DFT results

Crystal, System, Theory, Remark, Result
monoclinic gallia, "In_{Ga}–Fe_{Ga} complex, charge +1, spin 2, on the Ga site with 6 O at a mean 2.00 Å and the Ga site with 6 O at a mean 2.00 Å, about C1 symmetry, nucleus: O with 2 Ga at 1.84 Å and 1 Fe at 1.97 Å, 1.97 Å from the atom with the most spin", hybrid DFT (HSE06), the ground state is unsure, ¹⁷O isotropic hyperfine coupling constant -24.3 MHz; electron–nuclear dipolar coupling constant T for ¹⁷O (A∥ = A_iso + 2T) -3.07 MHz; oxygen-17 quadrupole coupling constant (QCC) 6.01 MHz; quadrupolar asymmetry parameter ηQ 0.05; Voronoi spin population of the atom 0.141 electrons; l = 0 projected spin population in the atom's PAW sphere 0.012 electrons
B3-type AlN with Dy at 25% cation-site occupancy, "cell and ions relaxed to zero stress, single Al₃₆Dy₁₂N₄₈ SQS cell", r2SCAN+rVV10, not checked against measurements, lattice parameter a 4.581 Å
product complex of the gas-phase ligand exchange MoO2(acac)2 + AlCl3 → MoO2(acac)Cl + Al(acac)Cl2, singlet; acac: acetylacetonate, ωB97X-D3(BJ), -, Mo–O distance (bond broken in the reaction) 3.95 Å; Mayer bond order of the Mo–O bond broken in the reaction 0.00; Al–Cl distance (bond broken in the reaction) 4.11 Å; Mayer bond order of the Al–Cl bond broken in the reaction 0.00; Mo-Cl internuclear distance for the bond formed in going from reactants to products 2.29 Å; Mayer bond order of the Mo–Cl bond formed in the reaction 1.07
bare GeO₂(110) in the rutile structure, "ordered monolayer of the phosphonic acid C10H6F17O3P (R-PO(OH)2 → RPO3H* + H*, R = 1H,1H,2H,2H-perfluorodecyl, H* on a surface anion), 2.8 molecules per square nanometre, with 1 in the computational cell", rev-vdW-DF2, not checked against measurements; sensitive to the slab's thickness, reaction energy per molecule relative to the uncoated surface and gas-phase molecules (negative = favorable) -3.60 eV; monolayer formation energy per unit area from the uncoated surface and the gas (negative if favourable) -10.1 eV/nm²